Computed values

1. orthorhombic Co3 Si1 (Pmmn): r2SCAN interband part of Im ε(ω) at a photon energy of 0.5 eV 63, interband part of Im ε(ω) at a photon energy of 0.75 eV 51, interband part of Im ε(ω) at a photon energy of 1 eV 41, interband part of Im ε(ω) at a photon energy of 1.25 eV 36, interband part of Im ε(ω) at a photon energy of 1.5 eV 33, interband part of Im ε(ω) at a photon energy of 2 eV 23
2. K2NaInH6 (Fm-3m): HSE06 computed Eg (direct) 2.63 eV, computed fundamental gap including spin–orbit effects 2.21 eV
3. orthorhombic Co1 Fe14 V1 (Cmmm): r2SCAN avg. Bader charge (V) 0.84 e, avg. Bader charge (Fe) -0.04 e, avg. Bader charge (Co) -0.32 e
4. hexagonal Co1 Ho8 In3 (P6_3mc): r2SCAN E_form -0.44 eV/atom
5. Ca2GaF7 (Pnma): r2SCAN conduction-band effective mass along b 0.59 m_0, c-axis electron effective mass 0.59 m_0, electron effective mass along a 0.62 m_0
6. orthorhombic Cu2 In1 Y6 (Immm): r2SCAN avg. Bader charge (Y) 1.09 e, avg. Bader charge (Cu) -2.03 e, avg. Bader charge (In) -2.49 e
7. cubic Fe1 Li1 Pt6 (Fm-3m): r2SCAN E_form -0.39 eV/atom
8. monoclinic Bi1 In1 S2 (P2_1/m): r2SCAN+rVV10 elastic modulus c11 72.9 GPa, elastic modulus c12 31.9 GPa, elastic modulus c13 20.9 GPa, elastic modulus c22 84.5 GPa, elastic modulus c23 23.5 GPa, elastic modulus c33 152 GPa
9. monoclinic Cu5 Ge2 Se7 (C2): r2SCAN B0 70 GPa
10. monoclinic Ag2 F6 Zr1 (P2_1/c): r2SCAN b-axis hole effective mass 5.7 m_0, effective hole mass along a direction 4° from the a axis 30 m_0
11. monoclinic Au8 Ca1 In2 (C2/m): r2SCAN elastic modulus c11 92.0 GPa, elastic modulus c12 105 GPa, elastic modulus c13 85.9 GPa, elastic modulus c22 121 GPa, elastic modulus c23 103 GPa, elastic modulus c33 132 GPa
12. Na3Ag3Sb2 (R-3m): r2SCAN with spin–orbit coupling Eg (r2SCAN+SOC) 0.38 eV
13. PdGeSb (P21/c): r2SCAN G 46.8 GPa, Young's modulus 122 GPa, Poisson's coefficient ν 0.30, mass per unit volume 8.13 g/cm3, hydrostatic bulk modulus 98.4 GPa, universal elastic anisotropy (AU) 1.7
14. Ni2HfSe3 (P21/m): r2SCAN+rVV10 magnetic moment 0.00 μB per atom
15. Hf2ON2 (C2): r2SCAN conduction-band density-of-states effective mass 3.7 m_0, effective DOS Nc (T = 300 K) 1.8e+20 cm^-3, gap to the next-higher conduction band 0.07 eV, valence-band hole effective mass 2.7 m_0, valence-band density-of-states effective mass 4.5 m_0, valence band effective density of states Nv at room temperature 2.4e+20 cm^-3
16. cubic Ni1 Zn3 (Pm-3m): r2SCAN CIE L* 74, a* value 3, colour coordinate b* -8, chroma C* 9
17. triclinic Co1 Mn3 Ni2 O24 P6 (P1): r2SCAN+U magnetic moment 0.00 μB per atom
18. Gd3NbO7 (Cmcm): r2SCAN magnetic moment 0.64 μB per atom
19. trigonal Ca1 Ga2 Pd2 Sr1 (P-3m1): r2SCAN mean atomic volume 22.8 Å3/atom
20. triclinic C30H22Co2N4O10 (P-1): r2SCAN+rVV10 elastic modulus c45 -24.5 GPa, elastic modulus c46 7.5 GPa, elastic modulus c56 -11.8 GPa
21. monoclinic Au1 Ni1 Se4 (P2/m): r2SCAN Ni magnetic moment 0.87 μB
22. orthorhombic F8 Ni2 Sr1 Zn1 (Cmmm): r2SCAN+U conduction-band effective mass along b 36 m_0, electron effective mass along a 37 m_0
23. CaRhIr2Al4 (R-3m): r2SCAN interband part of Im ε(ω) at a photon energy of 0.5 eV 33, interband part of Im ε(ω) at a photon energy of 0.75 eV 38, interband part of Im ε(ω) at a photon energy of 1 eV 20, interband part of Im ε(ω) at a photon energy of 1.25 eV 20, interband part of Im ε(ω) at a photon energy of 1.5 eV 21, interband part of Im ε(ω) at a photon energy of 2 eV 20
24. rhombohedral Ba1 Rh2 Zn1 (R-3m): r2SCAN E_form -0.36 eV/atom
25. monoclinic Ba1 Cu1 Np1 Se3 (P2_1/m): HSE06 computed Eg (direct) 1.22 eV
26. rhombohedral Ba2 Ca1 O6 Si2 (R-3m): r2SCAN electron effective mass in the ab plane 2.6 m_0, c-axis electron effective mass 0.67 m_0
27. Ag5Bi2Br12 (P-1): r2SCAN+rVV10 avg. Bader charge (Ag) 0.56 e, avg. Bader charge (Bi) 1.49 e, avg. Bader charge (Br) -0.48 e
28. orthorhombic Al3 Nb12 Ta1 (Pmmm): r2SCAN absorption cross section per unit volume of a small sphere in water from 400 to 700 nm 12 μm²/μm³, absorption cross section per unit volume of a small sphere in water from 700 to 1350 nm 3.5 μm²/μm³
29. hexagonal Ba2 H3 N1 O6 (P-62m): r2SCAN elastic modulus c11 76.4 GPa, elastic modulus c12 42.7 GPa, elastic modulus c13 28.4 GPa, elastic modulus c33 91.5 GPa, elastic modulus c44 10.2 GPa
30. monoclinic H7 K3 Si1 (C2/m): r2SCAN mh* at 9° from [101] 0.79 m_0, b-axis hole effective mass 0.93 m_0, mh* at 24° from [10−1] 2.0 m_0
31. monoclinic Mn1 Sc2 Si2 (C2/m): r2SCAN elastic modulus c11 174 GPa, elastic modulus c12 62.0 GPa, elastic modulus c13 48.1 GPa, elastic modulus c22 194 GPa, elastic modulus c23 54.8 GPa, elastic modulus c33 211 GPa
32. triclinic C24H14O4 (P-1): r2SCAN+rVV10 shifted to the HSE06 gap refractive index (589 nm, nearly ⊥ bc plane) 1.64, principal index of refraction at λ = 589 nm with vibration direction 46° from c 1.98, index of refraction at 39° to the b-axis for a wavelength of 589 nm 2.08